LaLuO2Cl2 (space group Imma)
functional: DFT-PBE
avg. distance from Lu to its 4 NNs: 2.205 Å